Computed values

BN (space group F-43m), N on B's site, charge +1, spin 1/2, about C3v symmetry, nucleus: B with 4 N at 1.55 to 1.57 Å, 3.79 Å from the atom with the most spin, mean of 3 alike; hybrid DFT (HSE06); nuclear quadrupole coupling constant of ¹¹B: 0.10 MHz; N↑ − N↓ in the atom's Voronoi cell: 0.004 electrons; net s-electron spin within the atom's projector augmented-wave sphere: 0.001 electrons; atomic p spin population ρ_p (PAW sphere): 0.003 electrons